Relaxed structures from a DFT study of CHC(O)CCO adsorbed on Ir(100)

They can include metastable forms and reference structures, such as a clean host or a free molecule. Learned potentials proposed many of the starting structures, and made any amorphous part.

A slab (C4HIr80O2), relaxed in rev-vdW-DF2 with the first 48 atoms held:
87
Lattice="10.9144 0 0 0 10.9144 0 0 0 25" pbc="T T F"
Ir 0 0 6
Ir 2.729 0 6
Ir 5.457 0 6
Ir 8.186 0 6
Ir 0 2.729 6
Ir 2.729 2.729 6
Ir 5.457 2.729 6
Ir 8.186 2.729 6
Ir 0 5.457 6
Ir 2.729 5.457 6
Ir 5.457 5.457 6
Ir 8.186 5.457 6
Ir 0 8.186 6
Ir 2.729 8.186 6
Ir 5.457 8.186 6
Ir 8.186 8.186 6
Ir 1.364 1.364 7.929
Ir 4.093 1.364 7.929
Ir 6.822 1.364 7.929
Ir 9.55 1.364 7.929
Ir 1.364 4.093 7.929
Ir 4.093 4.093 7.929
Ir 6.822 4.093 7.929
Ir 9.55 4.093 7.929
Ir 1.364 6.822 7.929
Ir 4.093 6.822 7.929
Ir 6.822 6.822 7.929
Ir 9.55 6.822 7.929
Ir 1.364 9.55 7.929
Ir 4.093 9.55 7.929
Ir 6.822 9.55 7.929
Ir 9.55 9.55 7.929
Ir 0 0 9.859
Ir 2.729 0 9.859
Ir 5.457 0 9.859
Ir 8.186 0 9.859
Ir 0 2.729 9.859
Ir 2.729 2.729 9.859
Ir 5.457 2.729 9.859
Ir 8.186 2.729 9.859
Ir 0 5.457 9.859
Ir 2.729 5.457 9.859
Ir 5.457 5.457 9.859
Ir 8.186 5.457 9.859
Ir 0 8.186 9.859
Ir 2.729 8.186 9.859
Ir 5.457 8.186 9.859
Ir 8.186 8.186 9.859
Ir 1.375 1.342 11.806
Ir 4.099 1.36 11.822
Ir 6.825 1.358 11.822
Ir 9.549 1.364 11.807
Ir 1.362 4.109 11.814
Ir 4.09 4.095 11.818
Ir 6.813 4.097 11.802
Ir 9.543 4.106 11.806
Ir 1.367 6.823 11.823
Ir 4.086 6.823 11.817
Ir 6.816 6.829 11.807
Ir 9.559 6.819 11.834
Ir 1.359 9.543 11.831
Ir 4.094 9.556 11.824
Ir 6.827 9.558 11.827
Ir 9.551 9.553 11.839
Ir 5.468 -0.001 13.645
Ir 0.086 2.719 13.625
Ir 2.74 2.726 13.624
Ir 5.466 2.733 13.631
Ir 2.725 5.456 13.645
Ir 5.45 5.463 13.632
Ir 8.145 5.482 13.631
Ir 2.724 8.182 13.641
Ir 5.458 8.186 13.638
Ir 8.18 8.181 13.639
Ir 2.724 10.91 13.644
Ir 8.208 0.032 13.73
Ir 10.899 0.016 13.716
Ir 8.144 2.772 13.681
Ir 10.854 5.392 13.748
Ir 0.001 8.168 13.652
C 9.596 2.938 15.111
C 9.556 0.372 15.298
C 10.041 4.302 15.489
C 9.604 1.712 16.015
H 9.549 10.475 16.043
O 10.244 4.826 16.549
O 9.659 1.788 17.226

A slab (C4HIr80O2), relaxed in rev-vdW-DF2 with the first 48 atoms held:
87
Lattice="10.9144 0 0 0 10.9144 0 0 0 25" pbc="T T F"
Ir 0 0 6
Ir 2.729 0 6
Ir 5.457 0 6
Ir 8.186 0 6
Ir 0 2.729 6
Ir 2.729 2.729 6
Ir 5.457 2.729 6
Ir 8.186 2.729 6
Ir 0 5.457 6
Ir 2.729 5.457 6
Ir 5.457 5.457 6
Ir 8.186 5.457 6
Ir 0 8.186 6
Ir 2.729 8.186 6
Ir 5.457 8.186 6
Ir 8.186 8.186 6
Ir 1.364 1.364 7.929
Ir 4.093 1.364 7.929
Ir 6.822 1.364 7.929
Ir 9.55 1.364 7.929
Ir 1.364 4.093 7.929
Ir 4.093 4.093 7.929
Ir 6.822 4.093 7.929
Ir 9.55 4.093 7.929
Ir 1.364 6.822 7.929
Ir 4.093 6.822 7.929
Ir 6.822 6.822 7.929
Ir 9.55 6.822 7.929
Ir 1.364 9.55 7.929
Ir 4.093 9.55 7.929
Ir 6.822 9.55 7.929
Ir 9.55 9.55 7.929
Ir 0 0 9.859
Ir 2.729 0 9.859
Ir 5.457 0 9.859
Ir 8.186 0 9.859
Ir 0 2.729 9.859
Ir 2.729 2.729 9.859
Ir 5.457 2.729 9.859
Ir 8.186 2.729 9.859
Ir 0 5.457 9.859
Ir 2.729 5.457 9.859
Ir 5.457 5.457 9.859
Ir 8.186 5.457 9.859
Ir 0 8.186 9.859
Ir 2.729 8.186 9.859
Ir 5.457 8.186 9.859
Ir 8.186 8.186 9.859
Ir 1.364 1.37 11.819
Ir 4.093 1.361 11.82
Ir 6.822 1.358 11.824
Ir 9.55 1.361 11.82
Ir 1.364 4.093 11.807
Ir 4.102 4.095 11.805
Ir 6.822 4.093 11.816
Ir 9.54 4.095 11.805
Ir 1.364 6.818 11.822
Ir 4.09 6.826 11.819
Ir 6.821 6.824 11.818
Ir 9.552 6.826 11.819
Ir 1.364 9.549 11.829
Ir 4.081 9.546 11.837
Ir 9.562 9.546 11.837
Ir 6.821 9.552 11.825
Ir 5.452 0.004 13.645
Ir 8.19 0.004 13.645
Ir 2.733 2.75 13.628
Ir 5.456 2.731 13.637
Ir 8.187 2.731 13.637
Ir 10.91 2.75 13.628
Ir 2.734 5.438 13.628
Ir 10.909 5.438 13.628
Ir 5.458 5.454 13.638
Ir 8.185 5.454 13.638
Ir 5.463 8.182 13.642
Ir 8.18 8.182 13.642
Ir 0.004 0.023 13.706
Ir 2.725 0.023 13.706
Ir 2.769 8.166 13.711
Ir 10.874 8.166 13.711
C 1.364 8.322 15.282
C 1.364 10.87 15.283
H 1.364 0.835 15.941
C 1.362 7.184 16.051
C 1.364 9.624 16.091
O 1.36 6.34 16.837
O 1.363 9.617 17.308

A slab (C4HIr80O2), relaxed in rev-vdW-DF2 with the first 48 atoms held:
87
Lattice="10.9144 0 0 0 10.9144 0 0 0 25" pbc="T T F"
Ir 0 0 6
Ir 2.729 0 6
Ir 5.457 0 6
Ir 8.186 0 6
Ir 0 2.729 6
Ir 2.729 2.729 6
Ir 5.457 2.729 6
Ir 8.186 2.729 6
Ir 0 5.457 6
Ir 2.729 5.457 6
Ir 5.457 5.457 6
Ir 8.186 5.457 6
Ir 0 8.186 6
Ir 2.729 8.186 6
Ir 5.457 8.186 6
Ir 8.186 8.186 6
Ir 1.364 1.364 7.929
Ir 4.093 1.364 7.929
Ir 6.822 1.364 7.929
Ir 9.55 1.364 7.929
Ir 1.364 4.093 7.929
Ir 4.093 4.093 7.929
Ir 6.822 4.093 7.929
Ir 9.55 4.093 7.929
Ir 1.364 6.822 7.929
Ir 4.093 6.822 7.929
Ir 6.822 6.822 7.929
Ir 9.55 6.822 7.929
Ir 1.364 9.55 7.929
Ir 4.093 9.55 7.929
Ir 6.822 9.55 7.929
Ir 9.55 9.55 7.929
Ir 0 0 9.859
Ir 2.729 0 9.859
Ir 5.457 0 9.859
Ir 8.186 0 9.859
Ir 0 2.729 9.859
Ir 2.729 2.729 9.859
Ir 5.457 2.729 9.859
Ir 8.186 2.729 9.859
Ir 0 5.457 9.859
Ir 2.729 5.457 9.859
Ir 5.457 5.457 9.859
Ir 8.186 5.457 9.859
Ir 0 8.186 9.859
Ir 2.729 8.186 9.859
Ir 5.457 8.186 9.859
Ir 8.186 8.186 9.859
Ir 1.361 1.361 11.821
Ir 4.096 1.363 11.821
Ir 6.832 1.365 11.83
Ir 9.546 1.362 11.82
Ir 1.371 4.092 11.815
Ir 4.095 4.089 11.813
Ir 6.822 4.089 11.812
Ir 9.552 4.1 11.835
Ir 1.356 6.802 11.825
Ir 4.088 6.826 11.805
Ir 6.813 6.824 11.794
Ir 9.558 6.812 11.818
Ir 9.549 9.549 11.819
Ir 1.362 9.554 11.821
Ir 4.091 9.56 11.821
Ir 6.82 9.557 11.816
Ir 2.743 2.732 13.635
Ir 5.462 2.73 13.637
Ir 2.754 5.464 13.635
Ir 5.454 5.464 13.628
Ir 8.146 5.486 13.62
Ir 0.001 8.188 13.629
Ir 2.73 8.187 13.635
Ir 5.457 8.183 13.632
Ir 8.176 8.168 13.626
Ir 2.726 10.912 13.645
Ir 5.461 10.911 13.641
Ir 0.086 2.72 13.745
Ir 8.128 2.741 13.723
Ir 0.013 5.545 13.724
Ir 8.185 10.891 13.711
Ir 10.9 10.9 13.71
C 9.524 0.076 15.299
C 9.475 2.608 15.251
C 10.341 3.713 15.379
O 10.628 4.79 15.902
H 9.544 10.117 15.966
C 9.492 1.346 16.088
O 9.473 1.383 17.302

A slab (C4HIr80O2), relaxed in rev-vdW-DF2 with the first 48 atoms held:
87
Lattice="10.9144 0 0 0 10.9144 0 0 0 25" pbc="T T F"
Ir 0 0 6
Ir 2.729 0 6
Ir 5.457 0 6
Ir 8.186 0 6
Ir 0 2.729 6
Ir 2.729 2.729 6
Ir 5.457 2.729 6
Ir 8.186 2.729 6
Ir 0 5.457 6
Ir 2.729 5.457 6
Ir 5.457 5.457 6
Ir 8.186 5.457 6
Ir 0 8.186 6
Ir 2.729 8.186 6
Ir 5.457 8.186 6
Ir 8.186 8.186 6
Ir 1.364 1.364 7.929
Ir 4.093 1.364 7.929
Ir 6.822 1.364 7.929
Ir 9.55 1.364 7.929
Ir 1.364 4.093 7.929
Ir 4.093 4.093 7.929
Ir 6.822 4.093 7.929
Ir 9.55 4.093 7.929
Ir 1.364 6.822 7.929
Ir 4.093 6.822 7.929
Ir 6.822 6.822 7.929
Ir 9.55 6.822 7.929
Ir 1.364 9.55 7.929
Ir 4.093 9.55 7.929
Ir 6.822 9.55 7.929
Ir 9.55 9.55 7.929
Ir 0 0 9.859
Ir 2.729 0 9.859
Ir 5.457 0 9.859
Ir 8.186 0 9.859
Ir 0 2.729 9.859
Ir 2.729 2.729 9.859
Ir 5.457 2.729 9.859
Ir 8.186 2.729 9.859
Ir 0 5.457 9.859
Ir 2.729 5.457 9.859
Ir 5.457 5.457 9.859
Ir 8.186 5.457 9.859
Ir 0 8.186 9.859
Ir 2.729 8.186 9.859
Ir 5.457 8.186 9.859
Ir 8.186 8.186 9.859
Ir 1.373 1.365 11.841
Ir 4.092 1.364 11.822
Ir 6.816 1.363 11.816
Ir 9.566 1.376 11.835
Ir 1.36 4.081 11.799
Ir 4.098 4.082 11.803
Ir 6.819 4.089 11.815
Ir 9.55 4.076 11.817
Ir 1.369 6.825 11.8
Ir 4.106 6.85 11.797
Ir 6.824 6.828 11.818
Ir 9.547 6.833 11.812
Ir 1.367 9.543 11.84
Ir 6.821 9.546 11.821
Ir 9.553 9.55 11.825
Ir 4.09 9.554 11.826
Ir 5.45 0.001 13.64
Ir 5.439 2.73 13.642
Ir 8.154 2.724 13.638
Ir 10.851 5.446 13.639
Ir 2.828 5.462 13.626
Ir 5.465 5.463 13.621
Ir 8.185 5.458 13.626
Ir 5.45 8.191 13.641
Ir 8.194 8.188 13.643
Ir 8.181 10.91 13.64
Ir 10.912 10.895 13.643
Ir 2.732 0.014 13.653
Ir 2.704 2.788 13.736
Ir 0.027 8.145 13.727
Ir 2.711 8.157 13.729
Ir 10.819 2.679 13.762
C 1.408 5.171 15.051
C 1.376 3.685 15.157
C 1.369 7.723 15.299
O 0.616 2.95 15.857
C 1.359 6.361 15.992
H 1.359 8.514 16.067
O 1.324 6.256 17.202

A slab (C4HIr80O2), relaxed in rev-vdW-DF2 with the first 48 atoms held:
87
Lattice="10.9144 0 0 0 10.9144 0 0 0 25" pbc="T T F"
Ir 0 0 6
Ir 2.729 0 6
Ir 5.457 0 6
Ir 8.186 0 6
Ir 0 2.729 6
Ir 2.729 2.729 6
Ir 5.457 2.729 6
Ir 8.186 2.729 6
Ir 0 5.457 6
Ir 2.729 5.457 6
Ir 5.457 5.457 6
Ir 8.186 5.457 6
Ir 0 8.186 6
Ir 2.729 8.186 6
Ir 5.457 8.186 6
Ir 8.186 8.186 6
Ir 1.364 1.364 7.929
Ir 4.093 1.364 7.929
Ir 6.822 1.364 7.929
Ir 9.55 1.364 7.929
Ir 1.364 4.093 7.929
Ir 4.093 4.093 7.929
Ir 6.822 4.093 7.929
Ir 9.55 4.093 7.929
Ir 1.364 6.822 7.929
Ir 4.093 6.822 7.929
Ir 6.822 6.822 7.929
Ir 9.55 6.822 7.929
Ir 1.364 9.55 7.929
Ir 4.093 9.55 7.929
Ir 6.822 9.55 7.929
Ir 9.55 9.55 7.929
Ir 0 0 9.859
Ir 2.729 0 9.859
Ir 5.457 0 9.859
Ir 8.186 0 9.859
Ir 0 2.729 9.859
Ir 2.729 2.729 9.859
Ir 5.457 2.729 9.859
Ir 8.186 2.729 9.859
Ir 0 5.457 9.859
Ir 2.729 5.457 9.859
Ir 5.457 5.457 9.859
Ir 8.186 5.457 9.859
Ir 0 8.186 9.859
Ir 2.729 8.186 9.859
Ir 5.457 8.186 9.859
Ir 8.186 8.186 9.859
Ir 1.353 1.368 11.837
Ir 4.093 1.363 11.825
Ir 6.833 1.368 11.837
Ir 9.55 1.365 11.829
Ir 1.362 4.089 11.819
Ir 4.093 4.09 11.817
Ir 6.824 4.089 11.819
Ir 9.55 4.097 11.822
Ir 1.374 6.82 11.805
Ir 4.093 6.822 11.816
Ir 6.812 6.82 11.805
Ir 9.55 6.822 11.807
Ir 9.55 9.545 11.819
Ir 1.364 9.554 11.82
Ir 4.093 9.556 11.824
Ir 6.822 9.554 11.82
Ir 2.735 2.732 13.642
Ir 5.452 2.732 13.642
Ir 0.005 5.477 13.628
Ir 2.729 5.46 13.638
Ir 5.457 5.46 13.638
Ir 8.181 5.476 13.628
Ir 0.005 8.165 13.628
Ir 2.727 8.183 13.637
Ir 5.459 8.183 13.637
Ir 8.181 8.165 13.628
Ir 2.724 10.911 13.645
Ir 5.462 10.911 13.645
Ir 0.041 2.748 13.71
Ir 8.146 2.748 13.711
Ir 8.19 10.892 13.707
Ir 10.911 10.892 13.706
C 9.55 0.047 15.283
C 9.55 2.594 15.281
H 9.552 10.082 15.942
C 9.553 3.733 16.049
C 9.556 1.293 16.091
O 9.555 4.578 16.834
O 9.567 1.3 17.308
